First-principles data

In3Ga2AlN6 (space group Pmm2) / PET-OMat-S (machine-learned potential) / ΔEf -0.3 eV atom⁻¹
Al₃GaO₄ (space group C2) / DFT (PBEsol) / ΔEf -2.2 eV atom⁻¹
Ga₃AlP₂Sb₂ (space group Amm2) / hybrid DFT (HSE06) (remark: doubtful: it includes the strain energy of another functional's geometry) / ΔEf -0.3 eV atom⁻¹
vacancy-ordered double perovskite Rb₂TiBr₆ / r2SCAN+D3(BJ) / ΔEf -1.9 eV atom⁻¹; vs measured: formation enthalpy -1517 kJ/mol
ZrNbC₂ (space group R3m) / TM / ΔEf -0.6 eV atom⁻¹
Y₂LuAlO (space group P4/mmm) / DFT (PBEsol) / ΔEf -1.4 eV atom⁻¹
Ti₂CuB₂ (space group Cmmm) / DFT (PBEsol) / ΔEf -0.7 eV atom⁻¹
KHBrI (space group Pm) / DFT (r2SCAN) / ΔEf -1.1 eV atom⁻¹
ScHfRuCo (space group F4̄3m) / SOGGA / ΔEf -0.5 eV atom⁻¹
TaCuAl (space group P6̄2m) / vdW-DF-cx (remark: doubtful: it includes the strain energy of another functional's geometry) / ΔEf -0.1 eV atom⁻¹
Re₃Ga (space group Fm3̄m) / DFT (PBEsol) / ΔEf 0.2 eV atom⁻¹
In5AlSb6 (space group R3) / DFT (LDA) (remark: doubtful: it includes the strain energy of another functional's geometry) / ΔEf -0.1 eV atom⁻¹
Cu₂In₄SbAsTe₄ (space group C222) / PBEsol+D3 (remark: doubtful: it includes the strain energy of another functional's geometry) / ΔEf -0.2 eV atom⁻¹
TiZrV₂Si₂ (space group I4mm) / MACE-MPA-0 (machine-learned potential) / ΔEf -0.7 eV atom⁻¹
SnGe5 (space group P63mc) / PET-OMAD-S (machine-learned potential) / ΔEf 0.0 eV atom⁻¹
HfCu₃S₄ (space group P4̄3m) / DFT (LDA) / ΔEf -0.7 eV atom⁻¹